Calculated properties

Sr23BeHf4O32 in No. 8, (001) surface by r²SCAN (remark: may be polar) => specific surface energy 0.6 J/m^2
NaAsS2 in R-3, (01-12) surface by r²SCAN => specific surface energy 0.2 J/m^2
rocksalt KI, (311) surface by r²SCAN => specific surface energy 0.2 J/m^2; vs experiment: KI (Fm-3m): surface energy 0.139 J/m² ((001) face, extrapolated to 0 K, cleavage or contact angle)
TlAuBr4 in No. 15, (111) surface by r2SCAN+rVV10 => specific surface energy 0.2 J/m^2
Zr4Ta2C5 in No. 12, (10-1) surface by r²SCAN => specific surface energy 2.0 J/m^2
Co3Ta4Se12 in P-1, (001) surface by r2SCAN+rVV10 => specific surface energy 0.6 J/m^2
IrSi64 in No. 166, (10-11) surface by r²SCAN => specific surface energy 1.4 J/m^2
In4SnSe8 in No. 160, (11-20) surface by r2SCAN+rVV10 => specific surface energy 0.4 J/m^2
GdPd2Si2 in I4/mmm, (102) surface by r²SCAN => specific surface energy 1.5 J/m^2
Mn2Pd3 in I4/mmm, (110) surface by r²SCAN => specific surface energy 1.7 J/m^2
cubic PbTiO3, (211) surface by r2SCAN+rVV10 => specific surface energy 1.1 J/m^2
La2In3Sn3 in No. 99, (112) surface by r²SCAN => specific surface energy 0.6 J/m^2
Pb2TeS in No. 166, (01-12) surface by r2SCAN+rVV10 => specific surface energy 0.5 J/m^2
MnCo5Ga2 in I4/mmm, (101) surface by r²SCAN => specific surface energy 2.0 J/m^2
ErNiGeSi2 in No. 65, (111) surface, NM calculation by r²SCAN => specific surface energy 1.4 J/m^2
SrSn3O4 in P-62c, (11-20) surface by r²SCAN => specific surface energy 0.5 J/m^2